| Crystal | System | Functional | Remark | Result |
|---|---|---|---|---|
| NiAl(110) coating on PbF2(111) | - | r2SCAN+rVV10 with HSE06 band edges | - | n-type Schottky barrier 2.05 eV |
| W(110) coating on SrHfO3(001) | - | r2SCAN+rVV10 with HSE06 band edges | - | n-type Schottky barrier 1.63 eV |
| Mg substituting for In at the Au(001)/InP(001) interface | 1.43×10¹⁴ per cm² | HSE06 hybrid DFT | a lone dopant may differ; an idealized interface; the same calculation in r2SCAN failed its lab check on Si and Ge | electron Schottky barrier height 0.62 eV; p-type Schottky barrier height 0.73 eV |
| Mo(110) coating on tetragonal zirconia-type ZrO2(101) | - | r2SCAN+rVV10 with HSE06 band edges | - | n-type Schottky barrier 1.55 eV |
| SiGe(001)/MgIn interface | - | r2SCAN with HSE06 band edges | this method failed its lab check | n-type Schottky barrier 0.58 eV; p-type Schottky barrier 0.46 eV |
| Be in place of Ga at the interface of Pd(001) on GaN(0001) | 1.42×10¹⁴ per cm² | r2SCAN meta-GGA | the cell has a built-in field; a lone dopant may differ; an idealized interface; this method failed its lab check on Si and Ge | electron Schottky barrier height 1.29 eV; p-type Schottky barrier height 1.06 eV |
| ZrSi2(010) contact to rhombohedral Ga2O3(01-12) | - | r2SCAN+rVV10 with HSE06 band edges | this method failed a lab check: a barrier's change between two metals on one substrate | n-type Schottky barrier 0.90 eV; p-type Schottky barrier 3.73 eV |
| CoSi2(111)–1L-WSSe (S side down) interface | - | r2SCAN+rVV10 with HSE06 band edges | this method failed a lab check: a barrier's change between two contacts, against spectra | n-type Schottky barrier 1.07 eV; p-type Schottky barrier 0.86 eV |
| MnIr(110) contact to hexagonal CdS(10-10) | - | r2SCAN+rVV10 with HSE06 band edges | this method failed a lab check: a barrier's change between two metals on one substrate | n-type Schottky barrier 0.33 eV; p-type Schottky barrier 1.86 eV |
| amorphous Ga0.7Y0.3O1.5/4H-SiC | - | r2SCAN with hybrid band edges | a learned potential made the glass; this method failed a lab check: barrier for electrons | conduction band offset (CBO, Ga0.7Y0.3O1.5 minus 4H-SiC) -0.237 eV |
| NiAl(110) contact to monoclinic HfO2(10-1) | - | r2SCAN+rVV10 with HSE06 band edges | this method failed a lab check: a barrier's change between two metals on one substrate | n-type Schottky barrier 1.80 eV; p-type Schottky barrier 3.86 eV |
| Mo(110) coating on SrMoO4(001) | - | r2SCAN+rVV10 with HSE06 band edges | - | n-type Schottky barrier 0.80 eV |
| Os(0001)–1L-SnS2 interface | - | r2SCAN+rVV10 with HSE06 band edges | the sheet didn't stay whole; this method failed a lab check: a barrier's change between two contacts, against spectra | n-type Schottky barrier 0.722 eV; p-type Schottky barrier 1.741 eV |
| NbIr3(111) contact to MgB9N(0001) | - | r2SCAN+rVV10 with HSE06 band edges | this method failed a lab check: a barrier's change between two metals on one substrate | n-type Schottky barrier 1.32 eV; p-type Schottky barrier 1.03 eV |
| Im-3m Cr(100) on F-43m AlP(110) | - | r2SCAN+rVV10 with HSE06 band edges | this method failed a lab check: a barrier's change between two metals on one substrate | n-type Schottky barrier 0.78 eV; p-type Schottky barrier 1.48 eV |
| N-terminated diamond(001)/ScGa2 interface | - | r2SCAN with HSE06 band edges | this method failed its lab check | n-type Schottky barrier 3.37 eV; p-type Schottky barrier 1.93 eV |
| Fm-3m TaC(100) on F-43m YNiSb(100) | - | r2SCAN+rVV10 with HSE06 band edges | this method failed a lab check: a barrier's change between two metals on one substrate | n-type Schottky barrier 0.16 eV; p-type Schottky barrier 0.24 eV |
| W on BeTe(001) | - | r2SCAN with HSE06 band edges | this method failed a lab check: a barrier's change between two contacts on one III–V crystal; this method failed a lab check: a barrier's change between two nitrides or other such compounds on Si or Ge | n-type Schottky barrier 2.29 eV; p-type Schottky barrier 0.12 eV |
| TiC(100) contact to Si3Ge(112) [diamond structure (110)] | - | r2SCAN+rVV10 with HSE06 band edges | this method failed a lab check: a barrier's change between two metals on one substrate | n-type Schottky barrier -0.03 eV; p-type Schottky barrier 0.86 eV |
| AlGaN2(000-1)/Nb3Pb interface | - | r2SCAN with HSE06 band edges | this method failed its lab check | n-type Schottky barrier 2.01 eV; p-type Schottky barrier 2.17 eV |
| Ta2GaC(0001) contact to CuInO2(11-20) | - | r2SCAN+rVV10 with HSE06 band edges | this method failed a lab check: a barrier's change between two metals on one substrate | n-type Schottky barrier 0.46 eV; p-type Schottky barrier 1.22 eV |
| Cs(110) contact to GdVO4(110) | - | r2SCAN+rVV10 with HSE06 band edges | this method failed a lab check: a barrier's change between two metals on one substrate; 4f levels left out | n-type Schottky barrier 0.37 eV; p-type Schottky barrier 4.09 eV |
| diamond(110)/TiSi interface | - | r2SCAN with HSE06 band edges | this method failed its lab check | n-type Schottky barrier 4.16 eV; p-type Schottky barrier 1.13 eV |
| 6H-SiC(000-1)/TiIr interface | - | r2SCAN with HSE06 band edges | this method failed its lab check | n-type Schottky barrier 0.82 eV; p-type Schottky barrier 2.09 eV |